DFT results

Q: What does PBEsol give for the Ir-Pt-Sn compound IrPt2Sn (#123)?
A: The formation enthalpy is -0.23 eV per atom.

Task: estimate the r2SCAN result for GeO2 (Pbca) (on the lattice of TiO2).
Answer: mean nearest-neighbour distance 1.893 Å and ⟨d⟩ from the Ge site to its 6 NNs 1.947 Å

Q: What does SevenNet-0 (machine-learned potential) give for the Ti-Co-Ir compound Ti2CoIr3 (#166)?
A: The volume per atom is 14.8 Å3/atom.

Q: What does PBEsol give for the Cu-Al compound CuAl2 (#11)?
A: The EPC constant λ is 0.337 and the mean free path of electrons at 300 K is 15.16 nm.

Task: estimate the HSE12s result for SrCd2O3 (Cmmm) (on the lattice of SrCu2O3) (remark: doubtful).
Answer: theoretical E_g^dir 0.747 eV

Task: estimate the rev-vdW-DF2 result for AsSCl (#186).
Answer: hole effective mass (harmonic mean over directions) 0.990 m₀, shear modulus (VRH average) 16.27 GPa, isotropic Young's modulus in the Voigt–Reuss–Hill (VRH) scheme 41.17 GPa, elastic modulus C11 83.94 GPa and elastic modulus C12 30.89 GPa

Task: estimate the r2SCAN+D4 result for the sodium copper carbide NaCuC2 (#123) (+0.5% uniaxial strain along [100]) (remark: doubtful).
Answer: low-frequency dielectric constant 6.5

Task: estimate the HISS+SOC result for Li3Ag2AuAt6 (P31m).
Answer: theoretical bandgap energy 1.29 eV

Task: estimate the PET-MAD-S 1.6 (machine-learned potential) result for In2AlP2As (#156).
Answer: elastic modulus C44 28.38 GPa, Poisson's ratio from the Hill-averaged bulk and shear moduli 0.289, empirical-model Hv 4.872 GPa, polycrystalline longitudinal elastic wave velocity v_l 4.971 km/s, v_t (polycrystal) 2.709 km/s and θ_D^el 308.6 K

Task: estimate the HSE06 result for the rubidium thallium potassium hydride Rb2TlKH4 (#65) (on the lattice of CsRb2KH4).
Answer: theoretical E_g^dir 2.999 eV

When YScO3 (amorphous) is measured, the band gap is 6.0 eV (film).
Task: estimate the r2SCAN+rVV10 result for the yttrium scandium oxide YScO3 (#11).
Answer: theoretical bandgap energy 4.56 eV

Q: What does WC give for CdCo2O3 (P3m1) (remark: not the ground state)?
A: The net magnetization is 1.00 Bohr magnetons per atom.

Task: estimate the HSE06 result for V3HfCN3 (I4mm) (on the lattice of Ti3HfCN3).
Answer: density of states within about 0.2 eV of the Fermi energy 0.155 states/eV per atom, spin polarization near E_F -30.44 % and max. atomic spin moment m_s 1.542 μB

Q: What does r2SCAN give for the Zr-Au-Al compound Zr2AuAl2 (#127)?
A: The intrinsic resistivity at 300 K is 55.2 micro-ohm cm.

Task: estimate the HISS result for CuLu3Sb2Te2 (#115).
Answer: theoretical E_g^dir 2.185 eV

Q: What does WC give for the scandium indium nitride ScInN2 (#59) (remark: doubtful)?
A: The hole effective mass (harmonic mean over directions) is 0.589 m₀.

Task: estimate the WC result for the niobium silicide NbSi (#221) (remark: doubtful: it includes the strain energy of another functional's geometry).
Answer: structural energy difference relative to the Cmcm form 372.0 meV per atom

Task: estimate the HSE06 result for the lanthanum iron silicide LaFeSi3 (#107).
Answer: formation enthalpy -0.33 eV per atom

Q: What does SevenNet-l3i5 (machine-learned potential) give for the niobium titanium silicide NbTi3Si4 (#6) (remark: without LO-TO splitting)?
A: The highest Γ-point phonon frequency is 442 cm⁻¹.

Task: estimate the rev-vdW-DF2 result for the Cu-Rh-Al compound CuRh2Al4 (#65).
Answer: density of states within about 0.2 eV of the Fermi energy 0.385 states/eV per atom

Task: estimate the optB88-vdW result for the Nb-Zn compound Nb3Zn2 (#139).
Answer: volume per atom 17.1 Å3/atom

Q: What does rMS-RPBEl give for the rubidium palladium arsenide Rb2PdAs2 (#63)?
A: The volume per atom is 33.5 Å3/atom.

Task: estimate the PBEsol result for YRhCoP2 (I-4m2) (remark: not the ground state).
Answer: net magnetization 0.12 Bohr magnetons per atom

Task: estimate the PBEsol+U+SOC result for the gadolinium rubidium thallium sulfide Gd3Rb2TlS6 (#12).
Answer: net magnetization 1.74 Bohr magnetons per atom